Simulation summary

* MnLaSi [P4/nmm]: PET-OMat-S (machine-learned potential) mean atomic volume 20.8 Å^3/atom